Calculated properties

Task: estimate the HISS result for interstitial O near the interface of SiO2 on GaN(1-100) (0.5 Å into the amorphous SiO2 from interface 1, bonded to 2 Si at charge 0, bonded to 2 Si at charge -2) (remark: one site in one model; shallow levels aren't counted; the defect moves or rebonds away from this site).
Answer: stable defect charge at E<sub>F</sub> − E<sub>V</sub> = 0, with E<sub>V</sub> that of GaN 0.00 e and stable charge state for the Fermi level at the GaN conduction band minimum -2 e

Task: estimate the HISS result for an N dangling bond (backed by two Si) with added F near the interface of Si3N4 on the polar faces of GaN (1.8 Å into the amorphous Si3N4 from interface 2, the N face, (000-1), of GaN against Si3N4) (remark: one site in one model; shallow levels aren't counted; a lower structure may be missing; the passivant doesn't stay bonded at the defect; the defect moves or rebonds away from this site; the carrier is trapped on other atoms nearby).
Answer: stable defect charge at E<sub>F</sub> − E<sub>V</sub> = 0, with E<sub>V</sub> that of GaN 1 e and stable charge state for the Fermi level at the GaN conduction band minimum -2 e